{"compound": "gaseous ZrC17H34O6 in the saturated vapor over solid Zr2(C8H13O3)2(OiPr)6 (C8H13O3 has SMILES CC([O-])=CC(=O)OC(C)(C)C)", "system": "molecular crystal, space group P-1, 2 formula units per primitive cell", "method": "PBE0-D4//rev-vdW-DF2", "remark": "the same calculation in rev-vdW-DF2 missed its lab check on differences between like compounds; melting and decomposition are ignored; this method overstates metal-organics' vapor pressures, on average over tenfold; a very soft mode may overstate the entropy and pressure", "mole fraction (at the temperature where the vapor pressure is 1 Torr)": 0.51}
{"compound": "gaseous WC4F6O4 in the saturated vapor over solid W2(O2CCF3)4", "system": "molecules joined by long bonds, space group P-1, 1 formula unit per primitive cell, hypothetical packing copied from the Mo analogue", "method": "rev-vdW-DF2", "remark": "this method missed its lab check on differences between like compounds; melting and decomposition are ignored; this method overstates metal-organics' vapor pressures, on average over tenfold; a very soft mode may overstate the entropy and pressure; this functional's sublimation energies depend on the pseudopotentials", "mole fraction (at the temperature where the vapor pressure is 1 Torr)": 3.3e-48}